First-principles data

MoO2Br2* dissociation to MoOBr2* + O* on H/Mo(110) with 10.7 H atoms/nm², surface cell area 1.12 nm²; RPBE//rev-vdW-DF2 (remark: it may split as it lands; the layer rearranges into a higher form than its reference, and a lower one may exist); activation barrier from the adsorbed reactant 0.49 eV
CH3CHC(O)CHCCHCHC* dissociation into CH3CHC(O)CHC* and CHCHC* on Ru(0001); optB88-vdW//rev-vdW-DF2 (remark: the same calculation in rev-vdW-DF2 missed its lab check); activation barrier from the adsorbed reactant 1.09 eV
CO* → C* + O* on CO-precovered Rh(111) (9.9 CO/nm²), surface cell area 1.01 nm²; r2SCAN+rVV10//rev-vdW-DF2 (remark: the same calculation in rev-vdW-DF2 missed its lab check on clean surfaces' barriers; the slab's lower magnetic state isn't used); activation barrier from the adsorbed reactant 3.50 eV; reverse activation barrier from the separately adsorbed products 1.94 eV; energy of the transition state relative to the gas-phase reactant 1.73 eV; energy of the transition state less that on the clean surface, both relative to the gas 1.21 eV